Calculated properties

Formula, Case, Method, Remark, Shortest pseudocubic lattice constant [Å], Middle pseudocubic lattice constant [Å], Longest pseudocubic lattice constant [Å], Volume per formula unit [Å³], Largest displacement from an ideal site [Å]
perovskite-phase CaZrO₃, stress-free Pnma structure, r²SCAN+rVV10, not checked against measurements, 3.995, 4.003, 4.003, 63.97, 0.65